r2SCAN+rVV10 run on H-terminated Ge(100)-(2×1), one H per dimer atom, with 4.7 HCl per nm² adsorbed, 1.28 nm² cell (remark: a rebuilt layer, which a real surface needn't reach; from a provisional projection) finished: mean Cl-Ge ICOHP for added Cl bonded to 1 Ge = -6.13 eV, mean Cl-Ge bond order (ICOBI) for added Cl bonded to 1 Ge = 0.86